DFT results

Task: estimate the SCAN result for K4InI3Br2 (C2/m, monoclinic) (remark: doubtful: it includes the strain energy of another functional's geometry).
Answer: E_mix (ref. K4InBr5 and K4InI5, both I4/m) 8.569 meV per atom